Simulation summary

Within PET-MAD-S 1.6 (machine-learned potential), ordered Hf0.5Ti0.5N [P-6m2, No. 187] is found to have a bulk modulus of 234 GPa. NbNCl [Pmn21, No. 31] was studied in SevenNet-0 (machine-learned potential), where its bulk modulus equals 12 GPa. Within MACE-MPA-0 (machine-learned potential), Co2WTi [P4/mmm, No. 123] is found to have a bulk modulus of 221 GPa. Within r²SCAN, wurtzite BP [P63mc, No. 186] is found to have a bulk modulus of 171 GPa. In the lab, BP (F-43m) shows a bulk modulus of 173 GPa. Within PET-MAD-S 1.6 (machine-learned potential), SnMgN2 [P3m1, No. 156] is found to have a bulk modulus of 125 GPa. Fe [Fm-3m, No. 225] was studied in AM05, where its bulk modulus equals 317 GPa. Measurements on Fe (Im-3m) find a bulk modulus of 165 GPa. AlN (cell parameters taken from GaN) was studied in GGA-PBEsol, where its bulk modulus equals 144 GPa. Experimentally, unstrained AlN (P63mc) has a bulk modulus of 201 GPa (ceramic, hot pressed, 1% porosity). Within MACE-MPA-0 (machine-learned potential), NiIrSi4 [P4/mmm, No. 123] is found to have a bulk modulus of 170 GPa. rock-salt NaF was studied in DFT-LDA, where its bulk modulus equals 62 GPa. In experiments on it, the bulk modulus is 48.2 GPa (single crystal, 300 K, from measured single-crystal elastic constants). WSiO4 [I41md] was studied in MACE-MPA-0 (machine-learned potential), where its bulk modulus equals 211 GPa. ZnPbSSe [R3m, No. 160] was studied in PET-OMat-S (machine-learned potential), where its bulk modulus equals 39 GPa. SnGe6Pb [Pm, No. 6] was studied in GFN1-xTB (tight binding), where its bulk modulus equals 61 GPa.